First-principles data

hybrid DFT (HSE06) predicts that the (100) facet of cesium tetrafluoroarsenate(III) (CsAsF$_4$) (space group C2) (film thickness 19.0 Å) has a γ$_{surf}$ of 0.07 J/m2.

PET-MAD-S 1.6 (machine-learned potential) predicts that the (10$\bar{1}$1) facet of gallium antimonide (GaSb) (space group R$\bar{3}$m) (film thickness 11.1 Å) has a γ$_{surf}$ of 1.01 J/m2.

r2SCAN+D4 gives the (11-20) surface of Rb3OI (space group P63/mmc) (11.6 Å film) a γ$_{surf}$ of 0.17 J/m2.

PET-OMAD-S (machine-learned potential) gives the (010) facet of IrPTe (space group Pca2$_1$) (film thickness 18.2 Å) a γ$_{surf}$ of 0.82 J/m2.

DFT (r2SCAN) predicts that the (001) facet of strontium orthosilicate (Sr$_2$SiO$_4$) (space group Fddd) (film thickness 6.4 Å) has a γ$_{surf}$ of 0.80 J/m2.

DFT (LDA) predicts that the (001) facet of tin monosulfide (SnS) (space group P4/nmm) (film thickness 23.0 Å) (remark: doubtful: it includes the strain energy of another functional's geometry) has a γ$_{surf}$ of 0.39 J/m2.

EAM (force field) gives the (100) surface of ZrCoCu2 (space group I4/mmm) (3.6 Å film) a γ$_{surf}$ of 2.25 J/m2.

PET-OMat-S (machine-learned potential) gives the (10$\bar{1}$0) facet of Cs$_4$RbCuSb$_2$ (space group R$\bar{3}$m) (film thickness 9.1 Å) a γ$_{surf}$ of 0.15 J/m2.

hybrid DFT (HSE06) predicts that the (11-20) surface of MgTi2C (space group R3m) (9.2 Å film) (remark: doubtful: it includes the strain energy of another functional's geometry) has a γ$_{surf}$ of 2.17 J/m2.

r2SCAN+SOC gives the (010) surface of CeIrSb (space group Pnma) (9.1 Å film) (remark: doubtful: it includes the strain energy of another functional's geometry) a γ$_{surf}$ of 1.14 J/m2.

DFT (PBEsol) predicts that the (11-20) surface of Mg4RhPd2Au (space group R-3m) (11.1 Å film) has a γ$_{surf}$ of 1.26 J/m2.

DFT (r2SCAN) gives the (100) surface of Ba2YO3F (space group P4/nmm) (10.8 Å film) a γ$_{surf}$ of 0.69 J/m2.